First-principles data

At the GGA-PBEsol level, orthorhombic Bi<sub>2</sub>SO<sub>6</sub> in Ccce, #68 shows an isotropic shear modulus μ (Hill approximation) of 43.53 GPa, a polycrystalline Young's modulus (Hill) of 116.0 GPa, a Poisson's ratio ν<sub>H</sub> in the Hill approximation of 0.332, a longitudinal sound speed in the polycrystalline material of 4.760 km s⁻¹ and a speed of sound (shear waves, polycrystal) of 2.389 km s⁻¹.